First-principles data

orthorhombic Ba2LaAcO4I2 (Amm2, No. 38) / r²SCAN / median optical transition energy 7.752 eV
H4NiO2I2 (Pmna), at 2.5 GPa / GW (G0W0 from r2SCAN) / median optical transition energy 9.938 eV
rhombohedral Ag2HfTeO6 (R3, No. 146) / PBEsol / median optical transition energy 6.162 eV
orthorhombic ThTlLiSe3 (Cmcm, No. 63) / r²SCAN / median optical transition energy 4.986 eV
CdGeZn2O4 (P2/m), on the lattice of CdSnZn2O4 / HSE06+BSE / median optical transition energy 5.158 eV
orthorhombic Ba3PbO4 (Amm2, No. 38) / HSE06+BSE / median optical transition energy 6.124 eV
AgGaO2 (Pna21), +1% biaxial strain in the (100) plane / r²SCAN / median optical transition energy 6.657 eV / strain energy Es 1.077 meV/atom / mean in-plane stress σ∥ (positive = tensile) 1.395 GPa
trigonal Al6NP4As (P3m1, No. 156), at 4 GPa / r²SCAN / median optical transition energy 5.511 eV
trigonal SrSbAsO6 (P-31m, No. 162) / HSE06 / median optical transition energy 11.73 eV
SbTeBr (P3m1) / LDA / median optical transition energy 3.035 eV
tetragonal Bi2O2Se (bismuth oxyselenide) (I4/mmm, No. 139) / HSE06 / median optical transition energy 4.477 eV
palmierite-type barium orthovanadate, +1% uniaxial strain along [1-100], other dimensions held / r²SCAN / median optical transition energy 7.960 eV / strain energy Es 0.427 meV/atom / uniaxial stress σ (positive in tension) 1.099 GPa
rhombohedral CuAlS2 (copper aluminium disulphide) (R3m, No. 160) / r²SCAN / median optical transition energy 6.184 eV
trigonal HgGeS (P3m1, No. 156) / LDA / median optical transition energy 2.914 eV
monoclinic ZrSe3 (zirconium triselenide) (P21/m, No. 11), +3% biaxial strain in the (001) plane / r2SCAN-L / median optical transition energy 4.135 eV
monoclinic Ba2BiTaO6 (C2/m, No. 12) / G0W0+BSE / median optical transition energy 6.574 eV
rhombohedral Pb5STe4 (R-3m, No. 166) / r²SCAN / median optical transition energy 2.457 eV
LiO2I (C2/c) / PBEsol / median optical transition energy 3.475 eV
Hf3ZrSe8 (R-3m) / r2SCAN+D3(BJ) / median optical transition energy 3.589 eV
tetragonal SrTa2O6 (strontium metatantalate) (P4/mmm, No. 123), +1% biaxial strain in the (001) plane / r²SCAN / median optical transition energy 6.961 eV / strain energy Es 3.629 meV/atom / mean in-plane stress σ∥ (positive = tensile) 4.444 GPa
hexagonal SiO2 (silicon(IV) oxide) (P6322, No. 182), -2.4% uniaxial strain along [11-20] / HSE06+BSE / median optical transition energy 11.34 eV
tetragonal RbKCdO2 (I4mm, No. 107) / HSE06+BSE / median optical transition energy 6.008 eV
Ca2SnO4 (Fddd) / PBEsol / median optical transition energy 7.909 eV
NaGaTe2 (P-4m2), +1% biaxial strain in the (001) plane / PBEsol / median optical transition energy 3.973 eV / strain energy Es 0.849 meV/atom / mean in-plane stress σ∥ (positive = tensile) 0.467 GPa